DFT results

BaFe2TiO6 in Cm
functional: r2SCAN+U
maximum local magnetic moment: 3.94 Bohr magnetons
saturation magnetisation μ_0M_s: 0.24 T
energy of the lowest non-ferromagnetic order relative to the ferromagnetic state: -196 meV per magnetic atom

Fe2Rh3Be4Si in #123
functional: r2SCAN
maximum local magnetic moment: 1.88 Bohr magnetons
saturation magnetisation μ_0M_s: 0.00 T
Fermi-level spin polarization magnitude: 0.00 %
energy of the lowest non-ferromagnetic order relative to the ferromagnetic state: -86 meV per magnetic atom

BaNi2Cl6 in #2
functional: r2SCAN+U
remark: the magnetic order is undecided
maximum local magnetic moment: 1.68 Bohr magnetons
saturation magnetisation μ_0M_s: 0.00 T
energy of the lowest non-ferromagnetic order relative to the ferromagnetic state: 0.0 meV per magnetic atom

Ba3Mn2As2Te2 in I4/mmm
functional: HSE06
maximum local magnetic moment: 4.25 Bohr magnetons
saturation magnetisation μ_0M_s: 0.00 T
energy of the lowest non-ferromagnetic order relative to the ferromagnetic state: -316 meV per magnetic atom

MnFeGe2 in #25
functional: r2SCAN
remark: the magnetic order is undecided
maximum local magnetic moment: 2.44 Bohr magnetons
saturation magnetisation μ_0M_s: 0.00 T
Fermi-level spin polarization magnitude: 0.00 %
energy of the lowest non-ferromagnetic order relative to the ferromagnetic state: -2 meV per magnetic atom

Ba4CoFeN4 in #11
functional: r2SCAN
maximum local magnetic moment: 2.40 Bohr magnetons
Fermi-level spin polarization magnitude: 0.00 %
energy of the lowest non-ferromagnetic order relative to the ferromagnetic state: -132.5 meV per magnetic atom

Ba3RuO5 in #123
functional: r2SCAN
remark: the magnetic order is undecided
maximum local magnetic moment: 1.12 Bohr magnetons
saturation magnetisation μ_0M_s: 0.16 T
Fermi-level spin polarization magnitude: 91 %
energy of the lowest non-ferromagnetic order relative to the ferromagnetic state: 0.0 meV per magnetic atom

Li6Ni2MnSc2VMo4O16 in #16
functional: r2SCAN+U
remark: the magnetic order is undecided
maximum local magnetic moment: 4.16 Bohr magnetons
saturation magnetisation μ_0M_s: 0.07 T
energy of the lowest non-ferromagnetic order relative to the ferromagnetic state: -127 meV per magnetic atom

MnTi25O52 in #82
functional: r2SCAN+U
remark: the magnetic order is undecided
maximum local magnetic moment: 2.59 Bohr magnetons
saturation magnetisation μ_0M_s: 0.04 T
energy of the lowest non-ferromagnetic order relative to the ferromagnetic state: 0.0 meV per magnetic atom

V3NiSb5 in #1
functional: r2SCAN+rVV10
maximum local magnetic moment: 2.15 Bohr magnetons
saturation magnetisation μ_0M_s: 0.00 T
Fermi-level spin polarization magnitude: 0.00 %
energy of the lowest non-ferromagnetic order relative to the ferromagnetic state: -191 meV per magnetic atom

KNa2Ca4Fe8As8P4 in P-1
functional: r2SCAN
maximum local magnetic moment: 2.73 Bohr magnetons
saturation magnetisation μ_0M_s: 0.00 T
Fermi-level spin polarization magnitude: 0.00 %
energy of the lowest non-ferromagnetic order relative to the ferromagnetic state: -271.5 meV per magnetic atom

Sc3Co2Pd4Sn3 in I4/mmm
functional: LDA
maximum local magnetic moment: 0.75 Bohr magnetons
saturation magnetisation μ_0M_s: 0.00 T
Fermi-level spin polarization magnitude: 0.00 %
energy of the lowest non-ferromagnetic order relative to the ferromagnetic state: -5 meV per magnetic atom

W3Co5B2 in #65
functional: r2SCAN
remark: the magnetic order is undecided
maximum local magnetic moment: 0.86 Bohr magnetons
saturation magnetisation μ_0M_s: 0.00 T
Fermi-level spin polarization magnitude: 0.00 %
energy of the lowest non-ferromagnetic order relative to the ferromagnetic state: -12 meV per magnetic atom

rutile FeO2
functional: revTPSS
maximum local magnetic moment: 1.44 Bohr magnetons
saturation magnetisation μ_0M_s: 0.00 T
energy of the lowest non-ferromagnetic order relative to the ferromagnetic state: -151 meV per magnetic atom

Fe6Co2Al in #164
functional: r2SCAN
maximum local magnetic moment: 2.83 Bohr magnetons
saturation magnetisation μ_0M_s: 2.06 T
Fermi-level spin polarization magnitude: 39 %
energy of the lowest non-ferromagnetic order relative to the ferromagnetic state: 67 meV per magnetic atom

VCrMn4Co6B6 in Pmm2
functional: r2SCAN
maximum local magnetic moment: 2.80 Bohr magnetons
saturation magnetisation μ_0M_s: 1.36 T
Fermi-level spin polarization magnitude: 53 %
energy of the lowest non-ferromagnetic order relative to the ferromagnetic state: 85 meV per magnetic atom

La7Mo7O30 in #148
functional: r2SCAN+U
remark: the magnetic order is undecided
maximum local magnetic moment: 1.67 Bohr magnetons
saturation magnetisation μ_0M_s: 0.06 T
energy of the lowest non-ferromagnetic order relative to the ferromagnetic state: 0.0 meV per magnetic atom

CuCrO4 in #15
functional: r2SCAN+U
maximum local magnetic moment: 0.70 Bohr magnetons
saturation magnetisation μ_0M_s: 0.00 T
energy of the lowest non-ferromagnetic order relative to the ferromagnetic state: -9 meV per magnetic atom

InRhVO6 in Pc
functional: r2SCAN
remark: the magnetic order is undecided
maximum local magnetic moment: 0.57 Bohr magnetons
saturation magnetisation μ_0M_s: 0.12 T
Fermi-level spin polarization magnitude: 95 %
energy of the lowest non-ferromagnetic order relative to the ferromagnetic state: 0.0 meV per magnetic atom

Sr3V2MoGe3 in Pmmm
functional: r2SCAN
maximum local magnetic moment: 0.83 Bohr magnetons
saturation magnetisation μ_0M_s: 0.01 T
Fermi-level spin polarization magnitude: 2 %
energy of the lowest non-ferromagnetic order relative to the ferromagnetic state: -13 meV per magnetic atom

Al3TiO6 in #155
functional: r2SCAN
maximum local magnetic moment: 0.36 Bohr magnetons
saturation magnetisation μ_0M_s: 0.00 T
energy of the lowest non-ferromagnetic order relative to the ferromagnetic state: -5 meV per magnetic atom

SnMo2O6 in #65
functional: r2SCAN+U+rVV10
remark: the magnetic order is undecided
maximum local magnetic moment: 1.20 Bohr magnetons
saturation magnetisation μ_0M_s: 0.00 T
Fermi-level spin polarization magnitude: 0.00 %
energy of the lowest non-ferromagnetic order relative to the ferromagnetic state: 0.0 meV per magnetic atom

IrO3 in Cmcm
functional: r2SCAN+rVV10
remark: the magnetic order is undecided
maximum local magnetic moment: 0.32 Bohr magnetons
saturation magnetisation μ_0M_s: 0.00 T
Fermi-level spin polarization magnitude: 0.00 %
energy of the lowest non-ferromagnetic order relative to the ferromagnetic state: -1.9 meV per magnetic atom

Mn4AlC3 in #194
functional: r2SCAN
maximum local magnetic moment: 2.58 Bohr magnetons
saturation magnetisation μ_0M_s: 0.00 T
Fermi-level spin polarization magnitude: 0.00 %
energy of the lowest non-ferromagnetic order relative to the ferromagnetic state: -28.9 meV per magnetic atom

Sc2TaS5 in P-1
functional: r2SCAN+rVV10
maximum local magnetic moment: 0.31 Bohr magnetons
saturation magnetisation μ_0M_s: 0.00 T
energy of the lowest non-ferromagnetic order relative to the ferromagnetic state: -38 meV per magnetic atom

AlMo3O6 in #33
functional: r2SCAN
maximum local magnetic moment: 0.88 Bohr magnetons
saturation magnetisation μ_0M_s: 0.00 T
Fermi-level spin polarization magnitude: 0.00 %
energy of the lowest non-ferromagnetic order relative to the ferromagnetic state: -84 meV per magnetic atom

K2Ba4Hf4RuOsO18 in #10
functional: r2SCAN
maximum local magnetic moment: 1.54 Bohr magnetons
saturation magnetisation μ_0M_s: 0.00 T
energy of the lowest non-ferromagnetic order relative to the ferromagnetic state: -55 meV per magnetic atom

MnNH·NH3 in #14
functional: r2SCAN+U+rVV10
maximum local magnetic moment: 3.87 Bohr magnetons
saturation magnetisation μ_0M_s: 0.00 T
energy of the lowest non-ferromagnetic order relative to the ferromagnetic state: -429 meV per magnetic atom

NiSn2Te3 in P4/mmm
functional: r2SCAN+rVV10
remark: the magnetic order is undecided
maximum local magnetic moment: 0.52 Bohr magnetons
saturation magnetisation μ_0M_s: 0.00 T
Fermi-level spin polarization magnitude: 0.00 %
energy of the lowest non-ferromagnetic order relative to the ferromagnetic state: -3 meV per magnetic atom

U2TiC2 in P2/c
functional: r2SCAN
remark: the magnetic order is undecided
maximum local magnetic moment: 0.55 Bohr magnetons
saturation magnetisation μ_0M_s: 0.00 T
Fermi-level spin polarization magnitude: 0.00 %
energy of the lowest non-ferromagnetic order relative to the ferromagnetic state: -2 meV per magnetic atom

RbCuCoO2 in P21
functional: r2SCAN+U
maximum local magnetic moment: 2.35 Bohr magnetons
saturation magnetisation μ_0M_s: 0.00 T
energy of the lowest non-ferromagnetic order relative to the ferromagnetic state: -55 meV per magnetic atom

MnGeS3 in P-4
functional: r2SCAN+rVV10
maximum local magnetic moment: 4.10 Bohr magnetons
saturation magnetisation μ_0M_s: 0.00 T
energy of the lowest non-ferromagnetic order relative to the ferromagnetic state: -123 meV per magnetic atom